Computed values

ordered CuGaTe0.5S1.5 [C2]
functional: r2SCAN meta-GGA
formation energy from the elements: -0.58 eV per atom